{"formula": "gas-phase reaction CH3CH2OH + cyclo[OSiH2OSiH2] → CH3CH2OSiH2OSiH2OH", "case": "second reactant: a molecular model of a siloxane ring of two Si; surface modeled: silica", "xc": "transition-state theory with Eckart tunneling on ωB97M-V//ωB97X-D3(BJ)", "remark": "not checked against measurements", "log10 rate constant (cm3 molecule-1 s-1, 100 °C, high-P limit)": -17.8, "log10 rate constant (cm3 molecule-1 s-1, 200 °C, high-P limit)": -17.1, "log10 rate constant (cm3 molecule-1 s-1, 300 °C, high-P limit)": -16.6, "log10 rate constant (cm3 molecule-1 s-1, 400 °C, high-P limit)": -16.3}
{"formula": "polar orthorhombic (Pca21) ZrO2 with Sr on 3.12% of the cation sites and compensating vacancies on 1.56% of the O sites", "case": "(001) film at +3% biaxial strain, one quasi-random Zr31SrO63 cell, single domain, axis 1 the long one and 3 along the polarization as counted from fluorite", "xc": "DFT (PBEsol)", "remark": "not checked against measurements", "d33,eff of a clamped film along the film normal [pm/V]": -9.33}
{"formula": "bare, distorted (100) surface of cubic TaN", "case": "F atom (in C4F6; bonded to C, and to Ta of the surface; one of 2 alike) of reacted octafluorocyclobutane (split into C4F6 (on Ta) and 2 × F (on Ta)), adsorbate coverage of 0.65 per nm²", "xc": "r²SCAN ΔSCF on r²SCAN+rVV10 geometries", "remark": "not checked against measurements; the thin slab distorts; the surface is metastable, as it has a lower form; the slab is probably too thin, so it may be 0.4 eV off; other products may be lower", "F 1s binding energy shift relative to F bonded to C in gas-phase C₄F₈ (work function of the adsorbate-free surface added) [eV]": -2.93, "initial-state term of ΔE_B(F 1s) relative to F attached to C in C₄F₈ gas, after adding the work function Φ of the adsorbate-free surface [eV]": 0.18, "F 1s core-level shift minus its initial-state part, both relative to F bonded to C in gas-phase C₄F₈ and with the adsorbate-free surface work function added [eV]": -3.11}
{"formula": "sinoite (disilicon dinitride oxide)", "case": "Ta dopant on a Si site (Ta_Si), under the most favourable growth conditions for the dopant, Δμ_Ta = -1.46 eV and Δμ_Si = -1.41 eV relative to the elemental phases", "xc": "r²SCAN with HSE06 band edges", "remark": "not converged with the cell's size; an unsure finite-size correction; not checked against measurements", "formation energy in the -4 charge state with the Fermi level at the valence band maximum [eV]": 25.99, "formation energy in the -5 charge state with the Fermi level at the valence band maximum [eV]": 33.32}
{"formula": "gaseous NNN", "xc": "ωB97M-V//ωB97X-D3(BJ)", "remark": "not checked against measurements", "adiabatic IE [eV]": 10.90}
{"formula": "amorphous InGaZnO4 of low density (5.24 g/cm³)", "case": "O atom (bonded to 2 In and 2 Zn; 3.04 Å from the defect) at an O vacancy (charge 0; the missing O was bonded to 1 In, 1 Ga and 1 Zn; nearest metals In at 1.4 Å, Ga at 1.4 Å, Zn at 2.6 Å, Zn at 3.4 Å and Zn at 3.5 Å)", "xc": "LAK on r²SCAN geometries", "remark": "such values missed their lab check; a learned potential made the glass", "C_Q(¹⁷O) [MHz]": 3.46}
{"formula": "a shorted capacitor of tetragonal (P4mm) BaTiO3 (001) between TiN(001) electrodes", "case": "16 cation planes thick, ending in TiO2 below and BaO above, rock-salt TiN strained to fit the film, abrupt single-domain model, polarized toward the top interface", "xc": "LDA on r²SCAN+rVV10 geometries", "remark": "not checked against measurements; the electrode is strained by up to 6.1%; carriers spilled into the film in r2SCAN+rVV10, so barriers and fields reflect a pinned band edge, not the interface", "E_⊥ in the film (normal to the film plane, negative if opposing P) [MV/cm]": -0.6}
{"formula": "AlN(0001) with 75% of the surface Al atoms bearing NH₂ and 25% bearing NH₃", "case": "tricarbonyl(1,3-cyclohexadiene)ruthenium adsorbed, 1.00 nm² periodic slab model", "xc": "transition-state theory on optB88-vdW//r²SCAN+rVV10", "remark": "not checked against measurements; the polar slab has an unscreened field", "Arrhenius desorption activation energy of the intact molecule at 250 °C [eV]": 0.61, "log10 of the first-order rate constant for molecular desorption in s⁻¹ at 150 °C": 10.4, "log10 of the first-order rate constant for molecular desorption in s⁻¹ at 250 °C": 11.8, "log10 of the first-order rate constant for molecular desorption in s⁻¹ at 350 °C": 12.8}
{"formula": "Co", "sg": "P63/mmc", "case": "cleavage through a sheet of Li on Co sites in the (0001) plane, 4.78 Li per nm² or 1 per 4 primitive cells of the plane, neutral cell, cut between atomic planes 1.98 Å apart, with Li on the relaxed surface after cleaving", "xc": "DFT (PBEsol)", "Bader charge on Li [e]": 0.84, "closest Li-Co contact [angstrom]": 2.626, "Li height above the topmost host atom [angstrom]": 0.93, "μ(Li) [Bohr magnetons]": 0.01}
{"formula": "Si at the Σ3 (111)[1-10] symmetric tilt grain boundary in bcc Mo", "case": "one solute atom per 0.69 nm²", "xc": "DFT (r2SCAN)", "remark": "only its sign was checked against measurements", "Rice-Wang strengthening energy per solute atom (positive = strengthening, negative = embrittling), solute in its most stable site on either fracture surface [eV]": -0.23, "ΔW_sep (solute at its lowest-energy fracture-surface site) [J/m2]": -0.05}
{"formula": "the gas-phase dissociative ionization e⁻ + Mo(PF3)4 → Mo(PF3)3⁺ + PF3 + 2 e⁻", "xc": "B2GP-PLYP-D3(BJ)//ωB97X-D3(BJ)", "remark": "not checked against measurements", "0 K thermochemical threshold energy [eV]": 9.98}
{"formula": "m-hafnium(IV) oxide", "case": "Ta interstitial (Taᵢ), q = +1", "xc": "DFT (r2SCAN)", "remark": "such values missed their lab check, which had only other elements; the frozen core may make Hf's shifts 10 to 20% too large", "Hf 4f binding energy shift relative to defect-free bulk in the initial-state approximation (single atom 2.6 Å from the defect centre) [eV]": -0.66, "Hf 4f binding energy shift relative to defect-free bulk in the initial-state approximation (single atom 2.7 Å from the defect centre) [eV]": -0.45, "Hf 4f binding energy shift relative to defect-free bulk in the initial-state approximation (single atom 2.8 Å from the defect centre) [eV]": 0.03, "initial-state ΔE_B(Hf 4f), defective minus perfect crystal, for a single atom 2.9 Å from the defect centre (lower signed value of 2 site types there) [eV]": -0.10, "initial-state Hf 4f core-level binding energy shift relative to the pristine crystal for an atom 2.9 Å from the defect center (higher value of 2 inequivalent site types at that distance) [eV]": 0.00, "initial-state ΔE_B(Hf 4f), defective minus perfect crystal, for a single atom 3.3 Å from the defect centre (lower signed value of 2 site types there) [eV]": 0.20}
{"formula": "orthorhombic scandium monosilicide", "sg": "Cmcm, #63", "case": "Sc self-interstitial (Scᵢ)", "xc": "DFT (r2SCAN)", "remark": "not checked against measurements; uses lower magnetic states in which it wasn't relaxed", "a-axis migration volume [Å³]": 5.2, "Vineyard attempt frequency along a [THz]": 2.9, "imaginary mode frequency at the transition state (absolute value), hop along a [THz]": 2.3}
{"formula": "gaseous MoCl5(NHMe)", "case": "name: pentachloro(methylamido)molybdenum", "xc": "ωB97X-D3(BJ)", "zero point energy (ZPE) [eV]": 1.685}
{"formula": "hexagonal Al₃Y", "sg": "P6₃/mmc, #194", "case": "Al-on-Y antisite (Al_Y)", "xc": "RPBE + dilute-defect thermodynamics", "remark": "not checked against measurements", "Arrhenius formation energy at 300 °C at exact stoichiometry [eV]": 1.44, "apparent activation energy of defect formation at 300 °C for a 0.2 at.% Al excess [eV]": 0.00, "apparent activation energy of defect formation at 300 °C for a 0.2 at.% Y excess [eV]": 4.03}
{"formula": "SiGe (F-43m) at a substitutional Bi doping level of 8.7×10²⁰ cm⁻³ (Ge-site dopant fraction x = 3.7%)", "case": "ordered alloy, periodic dopants in charge state q = 0, undoped lattice parameters from r2SCAN, w/o SOC", "xc": "TASK on r²SCAN geometries", "remark": "the same calculation in HSE06 missed its lab check", "computed E_g(doped) − E_g(undoped), taken between host-like band edges [eV]": -0.093}